Simulation summary

Q: What does r2SCAN meta-GGA give for an O atom (bonded to 1 In, 1 Ga and 1 Zn; 3.14 Å from the defect) at an O vacancy holding one H (charge +1; as H on metal; the missing O was bonded to 1 In, 1 Ga and 2 Zn; nearest metals Zn at 1.9 Å, Zn at 2.0 Å, Ga at 2.4 Å, In at 2.4 Å and Zn at 2.9 Å) in amorphous phase of In-Ga-Zn-O with 1:3:6 cation stoichiometry (remark: not checked against measurements; a learned potential made the glass; without the cell's charged background, about 0.2 eV higher per unit of positive charge; with the core hole its sign may differ)?
A: The O 1s binding energy shift without final-state effects, relative to the O average in the defect-free film is -0.10 eV and the defect-induced initial-state shift in the O 1s binding energy of the same atom is 0.04 eV.